r2SCAN gives W2AlC (No. 194) a density of 12.74 g/cm³, an E_compound − E_competing phases of 261 meV/atom, an E_coh per atom of 6.68 eV/atom and a D(E_F) of 0.63 per eV per atom.
r2SCAN predicts that Mg2Ir2Zn (I4/mmm) has a density of 10.86 g/cm³, an E_compound − E_competing phases of 118 meV/atom, an E_coh per atom of 4.10 eV/atom and a D(E_F) of 0.32 per eV per atom.
r²SCAN+rVV10 predicts that TiTaO3F3 (No. 62) has a density of 4.83 g/cm³, an E_compound − E_competing phases of -4 meV/atom and an E_coh per atom of 6.49 eV/atom.
r2SCAN gives LuSc22MoSe24S24 (No. 1) a density of 4.15 g/cm³, an E_compound − E_competing phases of 78 meV/atom, an E_coh per atom of 4.85 eV/atom and a D(E_F) of 0.00 per eV per atom.